First-principles data

1. MnCo2Zn4 in R-3m, on the lattice of MnCo2Al4: DFT-r2SCAN density of states within about 0.2 eV of the Fermi level 0.446 states/eV per atom, spin polarisation near the Fermi level -24.85 %, largest spin moment on one atom 3.595 μB
2. AlInO2Cl2 in Pmm2: r2SCAN+D3(BJ) mean electron mass 0.43 electron masses
3. BaZrSe₂ in #194: N12-SX computed band gap 0.0 eV
4. Mg₂Sc₂MoWO₈ in #12, external pressure of 15 GPa: r2SCAN+D3(BJ)-ATM (remark: not the ground state; doubtful) computed band gap 0.4 eV
5. In₃GaP₃Sb in #160: r2SCAN+SOC (remark: doubtful: the gap is so narrow that the bands may be inverted) hole mass (harmonic mean over directions) 0.101 m_e
6. Pb₅S₂Se₃ in #139: rev-vdW-DF2 volume 29 Å³ per atom
7. K2CdZnP2 in P-6m2: TASK hole mass (harmonic mean over directions) 0.219 m_e
8. TaWRu₄Pt₂ in #12: DFT-r2SCAN mean distance from the Pt site to its 12 nearest neighbours 2.742 Å
9. Sc₄AsSe₃ in #65, under biaxial strain of +1% in the (001) plane: DFT-r2SCAN volume 21 Å³ per atom
10. IrRu₇ in #225: DFT-r2SCAN electron-phonon coupling constant λ 0.751, electrons' mean free path at 300 K 5.400 nm
11. Hf2Au3Li in P4mm: DFT-r2SCAN energy of formation -0.4 eV per atom
12. Ti₃S₂Se₃Te in #156, +5.4% shear deformation between [11-20] and [1-100]: DFT (LDA) density of states within about 0.2 eV of the Fermi level 0.384 states/eV per atom, energy relative to the unstrained cell 8.253 meV/atom, shear stress 2.298 GPa
13. Au₃In in #194: PET-MAD-S 1.6 (machine-learned potential) energy of formation -0.1 eV per atom
14. TlCu₂NbS₄ in #40: DFT-HSE06 highest zone-centre vibration of the computed cell 452.1 cm⁻¹
15. Pd₇Al in #225: GFN1-xTB (tight binding) lowest optical phonon at the zone centre (negative if imaginary) 65.99 cm⁻¹
16. LaCu₂Si₃ in #191: DFT-HSE06 volume 16 Å³ per atom